[transition-state theory on rev-vdW-DF2//r2SCAN+rVV10] hydroxylated m-ZrO2(-111), bridging OH coverage 4.5 nm⁻², reaction Mo(CO)6 → Mo(CO)5* + CO, 1.33 nm² periodic slab, gas held at 10 Pa (remark: this method missed its lab check on sticking probabilities): Arrhenius activation energy E_a with the adsorbed state as initial state, T = 250 °C = 1.05 eV, common logarithm of the forward reaction rate coefficient (per second, from the adsorbed state) at 250 °C = 2.5, log10(k_rev/s⁻¹) at 250 °C = 7.3, log10 of the reactive sticking probability at 250 °C = -10.7
[scalar-relativistic r2SCAN] an isolated pair of neutral W and Ir atoms, lowest electronic state found, the interaction energy over the bare nuclei's repulsion (remark: not checked against measurements; lacks spin-orbit coupling, which matters here): φ(r = 1.8 Å) = -3.5e-05, φ(r = 2 Å) = -0.000106
[rev-vdW-DF2] reaction MoCpN(CO)2* → MoCp(CO)2* + N* on Mo(110) (remark: this method puts whole depositions too far uphill): ΔE_rxn (species adsorbed separately) = 0.31 eV
[r2SCAN with half a core hole] a-In–Ga–Zn–O with cation ratio In:Ga:Zn = 1:2:1, O atom (neighbours Ga at 1.80 Å (which has 4 O), In at 2.14 Å (6 O), In at 2.15 Å (5 O)), sample 1, generated by quenching, no defect introduced, smeared by 1 eV, energy axis anchored to the peak position measured for ZnO (remark: such values missed their lab check; a learned potential made the glass): O K-edge XANES onset energy at σ = 0.25 Mb = 531.89 eV, centre of gravity of the oxygen K-edge X-ray absorption spectrum over 528–548 eV = 538.56 eV, oxygen K-edge absorption peak energy (1st of 2 peaks) = 535.1 eV, absorption peak position E_peak at the O K edge (peak 2 of 2) = 539.6 eV
[ωB97X-D3(BJ)] gaseous WO2(OiPr)2, name: diisopropoxodioxotungsten: shortest center-to-ligand W-O distance = 1.709 angstrom, longest W–O distance from the central atom to a ligand = 1.863 angstrom, narrowest O–W–O angle = 108 degrees, largest ∠O–W–O = 110 degrees
[rev-vdW-DF2] the reaction SiHCl3* → SiHCl2* + Cl* on Si-terminated HfSi(210) (axes b < c < a) (remark: this method missed its lab check; the barrier may be too low, as DFT didn't follow the whole path; it probably has a faster way to split): E_TS − E_IS, with the adsorbed reactant as initial state = 0.09 eV, E_a,app (from the gas-phase reactant) = -1.63 eV
[HSE06 + one-dimensional multiphonon theory] gallium mononitride, V_N defect, spin state with total moment 1 μB for defect charge +2 and 0 μB for defect charge +1 (remark: one charge is never the lowest (negative U); from an extrapolated curve; other routes probably dominate; such values missed their lab check badly, and real capture can be far faster): electron trapping cross-section at 300 K, direct multiphonon mechanism, trap charge +2 before capture = 1.8e-22 cm², electron trapping cross-section at 150 K, direct multiphonon mechanism, trap charge +2 before capture = 2.1e-24 cm², electron trapping cross-section at 450 K, direct multiphonon mechanism, trap charge +2 before capture = 8.3e-21 cm², C_n (300 K, direct multiphonon capture, defect charge q = +2 before capture) = 4.7e-15 cm³/s, apparent activation energy for thermally activated electron capture, from σ_n(T) near 300 K, capture at charge +2 = 0.22 eV
[HSE06 on r2SCAN geometries] amorphous In-Zn oxide (In:Zn = 1:2), In atom (bonded to 6 O; to 5 O without the defect; 2.77 Å from the defect) at interstitial H (charge -1; as a hydroxyl; nearest metals In at 2.6 Å, Zn at 2.7 Å, In at 2.8 Å, Zn at 2.8 Å and Zn at 2.9 Å) (remark: such values missed their lab check, which had only other elements; a learned potential made the glass; metals trap two of the electrons, and in HSE06 such forms are almost never as stable as charge +1; includes a lasting rearrangement of the glass): ¹¹⁵In C_Q = -203 MHz
[ωB97X-D3(BJ)] gaseous GeH2Et2, name: diethylgermane: Hirshfeld charge of the germanium atom = 0.31 e, Hirshfeld charge on each terminal H atom bonded to the central Ge = -0.08 e, charge per ethyl group (Hirshfeld) = -0.07 e
[CCSD(T)//ωB97X-D3(BJ)] gaseous CF3CH2I, name: 1,1,1-trifluoro-2-iodoethane: vertical ionization energy = 9.90 eV, adiabatic IE = 9.80 eV
[a collision-limit estimate on PBE0-D3(BJ)] the gas-phase reaction Pb(OEt)4 → Pb(OEt)3 + OEt (remark: not checked against measurements): upper-bound log10 k(p→∞) at 200 °C, with k in s⁻¹ = 3.1, upper-bound log10 k(p→∞) at 300 °C, with k in s⁻¹ = 6.2, upper-bound log10 k(p→∞) at 400 °C, with k in s⁻¹ = 8.4
[DFT-r2SCAN] amorphous InGaZnO4 (cooled at 270 K/ps), O atom (bonded to 2 In, 1 Ga and 1 Zn; 3.52 Å from the defect) at an O vacancy (charge 0; the missing O was bonded to 3 In and 1 Ga; nearest metals In at 1.5 Å, In at 2.1 Å, In at 2.4 Å, Ga at 2.8 Å and In at 3.7 Å) (remark: such values missed their lab check; a learned potential made the glass): nuclear quadrupole coupling constant C_Q of ¹⁷O = 4.85 MHz, η (EFG) = 0.40
[DFT-PBEsol] O_i in an m-HfO2(010) stack with W(110) electrodes on both sides, 1.6 Å from the outermost electrode layer at interface 2, areal density 9.4×10¹³ cm⁻² (remark: one site in one model; only its sign was checked against measurements): electron injection barrier shift (positive = EWF increase) = 0.05 eV
[HISS] N_O in a-In2O3 (remark: a learned potential made the glass; not checked against measurements, and a related check on crystals missed): standard deviation of the (+1/-1) charge transition level over sites = 0.24 eV, std. dev. among sites of the +1/-1 transition energy level w.r.t. the VBM = 0.26 eV
[r2SCAN+rVV10] rutile TiO2 supercell (8 formula units) with 1 Hf substituting for Ti, (001) layer biaxially strained by -2%, C2/m space group (remark: not checked against measurements): strain-induced energy change ΔE from the zero-stress state = 30.4 meV per formula unit, ⟨σ_∥⟩ (tension positive) = -8.0 GPa
[r2SCAN+rVV10] amorphous SiO2 with 4.1 OH per nm², reaction O-H* + (O)2ZrCl2* → (O)3ZrCl* + HCl (later ligand exchange; following O-H* + ZrCl4 → O-ZrCl3* + HCl and then O-H* + O-ZrCl3* → (O)2ZrCl2* + HCl; the grafted Zr is bonded to two O and one OH of the surface), 1.45 nm² cell (remark: one patch of a glass that a learned potential made): TS distance between the H and Cl atoms that become bonded = 1.29 angstrom, transition-state interatomic distance of the O–H bond broken in the reaction = 2.17 angstrom, transition-state interatomic distance of the Zr–Cl bond broken in the reaction = 2.92 angstrom, lower bound on the imaginary vibrational wavenumber of the transition state = 78 1/cm